Simulation summary

formula & space group & case & theory & remark & result \\
\hline
KH3Cu2P2O8F2 & C2/m & neutral P vacancy, 36-atom cell, from the pure elements & r2SCAN & - & defect formation energy 11.00 eV \\
YbLiS$_{2}$ & R$\bar{3}$m, #166 & Te replacing S (TeS), 1 in 14 & PBEsol & - & ΔE$_{sub}$ 1.15 eV \\
In$_{2}$Ge (110) & Fm$\bar{3}$m, #225 & 7.2 Å film & WC & - & WF 4.02 eV \\
NbCa$_{5}$N$_{4}$F$_{2}$ & Amm2, #38 & neutral interstitial Ca (Ca$_\text{i}$), 36-atom cell, from the pure elements & r2SCAN+SOC & doubtful: it includes the strain energy of another functional's geometry & defect formation energy 1.85 eV \\
sanguite (CuKCl$_{3}$) & - & (001) slab, 8.6 Å film & vdW-DF2 & not the ground state & WF 6.16 eV \\
Ag$_{4}$Mg$_{2}$Sr (100) & I4/mmm, #139 & 14.3 Å film & r2SCAN & - & computed bandgap 0.00 eV \\
In$_{2}$Pd$_{4}$Ti$_{3}$ (10$\bar{1}$0) & P$\bar{3}$m1, #164 & 7.7 Å film & LDA & - & electronic density of states near the Fermi level (within about 0.2 eV) 0.961 states/eV per atom; DOS spin polarization near E$_{F}$ 2.40 %; max. atomic spin moment m$_{s}$ 0.472 μB \\
GeSi$_{5}$ & Amm2, #38 & Ga replacing Ge (GaGe), 1 in 12 & MS0 & doubtful: it includes the strain energy of another functional's geometry & ΔE$_{sub}$ 0.75 eV \\
Sn$_{3}$Ni$_{3}$Au (010) & Cm, #8 & 8.0 Å film & HSE06 & doubtful: it includes the strain energy of another functional's geometry & surface energy γ 1.23 J m-2 \\
GeBi4Te7 & P-3m1 & Cd substituting for Bi (site 2 of 2), 1 in 12 & LDA & doubtful: it includes the strain energy of another functional's geometry & ΔE$_{sub}$ 0.44 eV \\
Y5BSe4 & I4/m & neutral B vacancy, 40-atom cell & r2SCAN & - & electronic density of states near the Fermi level (within about 0.4 eV) 0.349 states/eV per atom \\
FeF2 & C2/m & (110) surface, 6.5 Å film & WC & not the ground state & ionization potential (IP) 4.54 eV \\
SnAg$_{2}$RaS$_{4}$ (010) & I222, #23 & 14.5 Å film & HSE12s & - & ionization potential (IP) 6.14 eV \\
Ti5Ir6Zn & C2/m & neutral Zn-on-Ti antisite (site 3 of 3), 24-atom cell & r2SCAN & - & electronic density of states near the Fermi level (within about 0.4 eV) 0.487 states/eV per atom \\
NbPd6Cu & P4/mmm & Fe substituting for Cu, 1 in 4 & BEEF-vdW & - & electronic density of states near the Fermi level (within about 0.4 eV) 0.707 states/eV per atom; DOS spin polarization near E$_{F}$ -6.20 %; net magnetic moment of the simulation cell (spin only) 4.211 μB; max. atomic spin moment m$_{s}$ 3.321 μB \\
RuTaO$_{4}$ (110) & I4$_{1}$md, #109 & 9.6 Å film & PBEsol & - & computed bandgap 0.00 eV \\
Co$_{2}$RhNb & P4/mmm, #123 & - & vdW-DF-cx & doubtful: the cells may differ in a second way, such as a distortion that only some of them made, so their differences needn't come from the stated change & electronic density of states near the Fermi level (within about 0.4 eV) 0.983 states/eV per atom \\
GeSi$_{9}$C$_{2}$ & Pmm2, #25 & neutral Si vacancy (VSi) (site 6 of 9), 48-atom cell & GFN1-xTB (tight binding) & - & electronic density of states near the Fermi level (within about 0.4 eV) 0.168 states/eV per atom \\
hexagonal FeBaO$_{3}$ & - & Li replacing Fe (LiFe) (site 2 of 2), 1 in 6 & WC & - & electronic density of states near the Fermi level (within about 0.4 eV) 0.203 states/eV per atom; DOS spin polarization near E$_{F}$ -16.95 %; net magnetic moment of the simulation cell (spin only) 16.94 μB; max. atomic spin moment m$_{s}$ 3.577 μB \\
MgNbZn2 & P4/mmm & (110) surface, 8.3 Å film & PBEsol & doubtful & electronic density of states near the Fermi level (within about 0.2 eV) 0.523 states/eV per atom \\
ZnCu$_{11}$Y & P$\bar{1}$, #2 & neutral Cu vacancy (VCu) (next to 10 Cu), 26-atom cell & r2SCAN & - & mean outward relaxation of the nearest neighbours around the defect -0.044 angstrom; greatest distance moved by any host atom 0.111 angstrom \\
Al$_{2}$InN$_{3}$ (010) & Imm2, #44 & 14.6 Å film & HSE06 & - & avg. NN distance r$_{NN}$ 1.899 angstrom; extent of the slab's atomic coordinates along the surface normal 13.17 angstrom; shortest interatomic distance 1.795 angstrom \\
Fe$_{3}$Ge & Fm$\bar{3}$m, #225 & Pt replacing Fe (PtFe) (next to 8 Fe), 16.7% Pt & r2SCAN & - & electronic density of states near the Fermi level (within about 0.4 eV) 0.604 states/eV per atom; DOS spin polarization near E$_{F}$ -43.22 %; net magnetic moment of the simulation cell (spin only) 13.68 μB; max. atomic spin moment m$_{s}$ 2.844 μB \\
VTi$_{3}$O$_{6}$ & R3, #146 & - & r2SCAN & - & magnetic moment per atom 0.10 μ_B/atom \\
BaCa3Pd & Pm-3m & - & r2SCAN & - & electronic density of states near the Fermi level (within about 0.4 eV) 0.841 states/eV per atom \\
Al$_{2}$BP$_{2}$As (100) & I$\bar{4}$m2, #119 & 9.1 Å film & r2SCAN & - & CBM depth below vacuum 5.03 eV \\
Ag$_{3}$Pd (10$\bar{1}$0) & P6$_{3}$/mmc, #194 & 9.8 Å film & r2SCAN+D3(BJ) & - & surface energy γ 1.45 J m-2 \\
Co$_{3}$Ru$_{3}$Ta$_{2}$ & P$\bar{4}$m2, #115 & Fe replacing Co (FeCo) (next to 4 Co, 4 Ru and 4 Ta), 1 in 12 & SevenNet-0 (machine-learned potential) & - & ΔE$_{sub}$ 0.11 eV \\
Al$_{3}$Ti$_{2}$Hf$_{2}$ & Cmmm, #65 & Sc replacing Hf (ScHf), 1 in 8 & GAM & - & electronic density of states near the Fermi level (within about 0.4 eV) 0.646 states/eV per atom \\
Ru$_{4}$MoHf$_{5}$ (101) & P4/mmm, #123 & 12.6 Å film & r2SCAN & - & WF 3.70 eV \\
Hf2NbWC4 & C2/m & (010) surface, 6.3 Å film & MACE-MPA-0 (machine-learned potential) & - & surface energy γ 2.63 J m-2 \\
YZrB4 & P6/mmm & (11-20) surface, 6.4 Å film & HSEsol & doubtful: it includes the strain energy of another functional's geometry & surface energy γ 3.28 J m-2 \\